Calculated properties

According to r2SCAN, a europium dicarbide(110) slab (I4/mmm) (outermost layer EuC2, subsurface EuC2) has a specific surface energy of 0.55 J m⁻². At the r2SCAN level, the (001) surface of ThCr2Si2-type SrCo2P2 (I4/mmm) (ending in half a plane of Sr over P) shows a specific surface energy of 0.92 J m⁻². At the r2SCAN level, the (221) surface of Li4GeO4 (Cmcm) (ending in half a plane of Li over Li, 2 O (out of LiO2), Li (out of LiO2), O, Li, GeO, half a plane of Li and GeO) shows a specific surface energy of 0.84 J m⁻². At the r2SCAN+rVV10 level, a MgCdTe2(100) slab (Pmn21) (outermost layer MgCdTe2, subsurface MgCdTe2) shows a specific surface energy of 0.39 J m⁻².